Calculated properties

We ran DFT (PBEsol) on BaCu2O2 [C222] and found that its calculated VBM–CBM gap is 1.11 eV. We ran an optimally tuned hybrid with spin-orbit coupling on TlLuHgSe3 [No. 63] and found that its calculated VBM–CBM gap is 2.14 eV. We ran r2SCAN+D4 on Si3H3OBr7·H2O [No. 1] and found that its calculated VBM–CBM gap is 4.55 eV. When K2Mn4SnTe3 [No. 38] is calculated with r2SCAN meta-GGA, the calculated VBM–CBM gap is 0.83 eV.